First-principles data

| Formula | Space group | Case | Theory | Result |
|---|---|---|---|---|
| SrMg₂Pt(001) | Cmcm | slab thickness = 12.2 Å | r2SCAN+SOC | work function 3.33 eV |
| Rb2HgGeSe4 | I-4 | (100) surface, 15.5 Å film | PBEsol | ionization potential 5.31 eV |
| Sr₃Fe₂SnO₉ | P-3 | V_Sr⁰ (site 1 of 2), 45-atom cell, chemical potentials of the pure elements | PBEsol | defect formation energy 7.53 eV |
| Fe₂NiAs(100) | I4/mmm | slab thickness = 7.0 Å | r2SCAN | surface energy 1.73 J/m² |